Crystal	System	Method	Highest power factor over relaxation time (300 K) [×10¹⁰ W/(m K² s)]	Highest power factor over relaxation time (600 K) [×10¹⁰ W/(m K² s)]	Highest power factor over relaxation time (900 K) [×10¹⁰ W/(m K² s)]
LSO (Lu2SiO5)	electrons	r2SCAN + SOC	2.8	7.7	14